scalar-relativistic CCSD(T) run on free pair of neutral carbon and rhenium atoms, lowest electronic state found, classical scattering by the repulsive part of the potential, by centre-of-mass energy (remark: not checked against measurements) finished: elastic momentum-transfer cross section Q_m at 100 eV = 2.59 Å², elastic momentum-transfer cross section Q_m at 300 eV = 1.59 Å², elastic momentum-transfer cross section Q_m at 1000 eV = 0.794 Å², elastic momentum-transfer cross section Q_m at 3000 eV = 0.372 Å²